First-principles data

HSE06 gives C49-TiSi$_2$ ([001] axis strained uniaxially by +3%) a calculated band gap of 0.0 eV. In the lab, unstrained TiSi2 (C49, Cmcm) shows a band gap of 0 eV (metallic, no gap).